According to r2SCAN+rVV10, Cs2NaNiO4 (P2_1/m) has a net magnetic moment of 0.00 μB per atom. At the GGA-PBE level, CaZnAsH (P3m1) shows a net magnetic moment of 0.00 μB per atom. At the HSE level, delafossite copper gallium oxide shows a net magnetic moment of 0.00 μB per atom. At the r2SCAN+rVV10 level, ZrSe2I2 (C2/m) shows a net magnetic moment of 0.00 μB per atom. At the rev-vdW-DF2 level, Tl2PdSe2 (Pbam) shows a net magnetic moment of 0.00 μB per atom. According to GGA-PBE, LiLaO2 (P2_1/c) has a net magnetic moment of 0.00 μB per atom. According to GGA-PBE, TaReCo (Imma) has a net magnetic moment of 0.00 μB per atom. According to GGA-PBE, Cs2Pt3Se4 (Fmmm) has a net magnetic moment of 0.00 μB per atom. At the GGA-PBEsol level, LiSb(BO3)2 (R-3) shows a net magnetic moment of 0.00 μB per atom. According to r²SCAN, Ca3Ir (P42/mnm) has a net magnetic moment of 0.00 μB per atom. According to GGA-PBE, Ba2LuPaO6 (Fm-3m) has a net magnetic moment of 0.00 μB per atom. At the r2SCAN+rVV10 level, K2Tl8Se5 (C2) shows a net magnetic moment of 0.00 μB per atom. At the r²SCAN level, Cr2S2Cl (Pnma) shows a net magnetic moment of 0.00 μB per atom. At the GGA-PBE level, ErV2B6 (P6/mmm) (remark: 4f moments left out) shows a net magnetic moment of 0.00 μB per atom. According to r²SCAN, K2CoI4 (I-42m) has a net magnetic moment of 0.43 μB per atom. At the r²SCAN level, NaBeSb (P2_13) shows a net magnetic moment of 0.00 μB per atom.